DFT results

formula  space group  case  theory  remark  result  experimental value
Y3In5 intermetallic  No. 63  -  r²SCAN+rVV10  -  elongation of the equilibrium shape 1.01; flatness of the equilibrium shape 1.08; mean surface energy of the equilibrium shape 1.134 J/m²; formation energy of a 5 nm particle -0.409 eV per atom; sphericity of the equilibrium shape 0.96  -
ThAuAl2 intermetallic  No. 63  -  r²SCAN  -  energy of formation -0.7 eV/atom  -
perovskite samarium scandate  -  neutral O vacancy defect (Vac_O)  r²SCAN  4f moments left out  change of the net moment by a vacancy 0.00 μB  -
Ni2Pt3  P-1  no spin  r²SCAN  -  volume 13 Å³/atom  -
indium gallium oxide (InGaO2)  No. 155  (10-17) facet  r²SCAN+rVV10  -  surface energy 0.8 J/m2  -
VAu5  C2/m  -  r²SCAN  -  energy of formation 0.0 eV/atom  -
zirconium oxide (Zr3O)  No. 167  (01-12) facet  r²SCAN  -  work function 3.6 eV  -
zinc blende beryllium telluride  -  -  HSE  -  calculated band gap 2.7 eV  band gap = 2.8 eV (indirect)
Au2O(SeO3)2  No. 32  -  r²SCAN+D4  -  calculated band gap 1.7 eV  -
Mg6MnO8  Fm-3m  (210) surface  r²SCAN  -  surface energy 1.9 J/m2  -
CoIr2 intermetallic  No. 71  single bismuth impurity atom  r²SCAN  -  heat of solution of Bi 2.15 eV; heat of solution of Bi at saturation 2.24 eV; change of volume by one atom of Bi 9.5 Å³  -
Y3SbO7  No. 63  -  a search for surface states (r²SCAN)  -  calculated reach of empty surface states into the gap 0.76 eV; calculated reach of filled surface states into the gap 0.19 eV; calculated part of the gap that surface states fill 0.95 eV  -